{"formula": "zircon (ZrSiO4)", "case": "defect pair of a phosphorus dopant on a silicon site and a zirconium vacancy, q = 0, S = 1/2, approximately C1 symmetry", "xc": "r2SCAN on HSE06 geometries", "remark": "this charge is never the stable one", "total spin-up minus spin-down population of the O atoms [electrons]": 1.02, "total spin-up minus spin-down population of the P atoms [electrons]": 0.00, "total spin-up minus spin-down population of the Si atoms [electrons]": -0.01, "total spin-up minus spin-down population of the Zr atoms [electrons]": -0.01}
{"formula": "gaseous Mo(vtms)(CO)5", "case": "name: pentacarbonyl(vinyltrimethylsilane)molybdenum", "xc": "PBE0-D3(BJ)//ωB97X-D3(BJ)", "remark": "not checked against measurements", "vertical IE [eV]": 7.91, "first adiabatic ionization energy [eV]": 7.67, "adiabatic EA (anion relaxes to weakly associated fragments) [eV]": 1.00, "VDE (fragmented anion, loosely held together) [eV]": 2.17}
{"formula": "gaseous GaMe2(iPr-amd)", "case": "name: (N,N'-diisopropylacetamidinato)dimethylgallium", "xc": "binary-encounter-Bethe (BEB) theory on Hartree-Fock orbitals with an ωB97M-V threshold", "remark": "not checked against measurements", "incident electron energy at maximum ionization cross section [eV]": 76}
{"formula": "amorphous Ga-Zn-O with Ga:Zn = 1:1", "case": "O atom (bonded to 2 Ga and 1 Zn; 3.09 Å from the defect) at an O vacancy holding one H (charge +1; as H on metal; the missing O was bonded to 1 Ga and 3 Zn; nearest metals Zn at 1.9 Å, Zn at 1.9 Å, Ga at 2.0 Å, Zn at 2.4 Å and Zn at 3.7 Å)", "xc": "LAK on r2SCAN geometries", "remark": "such values missed their lab check; a learned potential made the glass", "electric quadrupole coupling constant C_Q of the O-17 nucleus [MHz]": 5.92}
{"formula": "the aqueous cleavage of the Si-N bond of Si(OH)F2-NHSiH3 (a cluster model of silicon nitride) by H2PO4⁻", "case": "3 further explicit waters, etchant at 1 mol/L, associative path", "xc": "LC-ωPBE-D3(BJ)/SMD//B3LYP-D4", "remark": "this method missed its lab check; the change with temperature is unreliable; ωB97M-V's Si-N barriers are far below those from measured etch rates", "log10 of the reaction rate per bond in 1/s from the Eyring equation at 80 °C with 1 M etchant": 8.8, "log10 of the reaction rate per bond in 1/s from the Eyring equation at 160 °C with 1 M etchant": 7.5}
{"formula": "monoclinic ZrO2", "sg": "P21/c", "case": "F on O's site next to Y on Zr's site, charge -1, spin 1/2, on the O site with 3 Zr at a mean 2.09 Å, about C1 symmetry, nucleus: Zr with 6 O at 2.09 to 2.30 Å and 1 F at 2.18 Å, with the most spin", "xc": "DD-PBE0 on HSE06 geometries", "remark": "hardly checked against measurements for such a metal; the orbital term is left out, and may be large; the isotropic part lacks core polarization", "⁹¹Zr dipolar hyperfine term T (A∥ = a_iso + 2T) [MHz]": -10.7}
{"formula": "amorphous In-Ga-O with In:Ga = 1:1", "case": "O atom (bonded to 1 In and 2 Ga; 3.34 Å from the defect) at interstitial H (charge -1; as a hydroxyl; nearest metals Ga at 2.4 Å, In at 2.5 Å, In at 2.6 Å, Ga at 3.1 Å and In at 3.2 Å)", "xc": "HSE06 on r2SCAN geometries", "remark": "such values missed their lab check; a learned potential made the glass; metals trap two of the electrons, and in HSE06 such forms are almost never as stable as charge +1; includes a lasting rearrangement of the glass", "electric quadrupole coupling constant C_Q of the O-17 nucleus [MHz]": 6.60}
{"formula": "MgZnO2 (Pmc21) with In on 6.25% of the Zn sites (1.3×10²¹ cm⁻³)", "case": "ordered alloy, periodic array of neutral dopants, at the undoped r2SCAN lattice, no spin-orbit coupling", "xc": "DFT (r2SCAN)", "remark": "the same calculation in HSE06 missed its lab check", "ΔEBM (pristine host, rigid-band model, equal electron density) [eV]": 1.109, "optical effective mass m*_opt from rigidly filling the undoped host's conduction band with as many electrons [mₑ]": 0.506, "rigid-band unscreened plasma energy of the pristine host at equal electron density [eV]": 1.90}